Simulation summary

At the PBEsol ΔSCF on r2SCAN+rVV10 geometries level, a surface Cu atom (bonded to 9 Cu, and to Cl and Si of the adsorbate; 0.1 Å above the adsorbate-free surface's top heavy atom) beside reacted SiMe2Cl2 (split into C2H6ClSi (on Cu) and Cl (on Cu)) on clean (111) surface of copper (coverage 1.14 × 10¹⁴ cm⁻²) (remark: its lab check passed, but had no case like this; other products may be lower) shows a core-level Cu 2p3/2 binding energy (from the Fermi level, calibrated to one measured line) of 932.67 eV and a core-level Cu 2p3/2 binding-energy shift (relative to the substrate's own line) of -0.14 eV.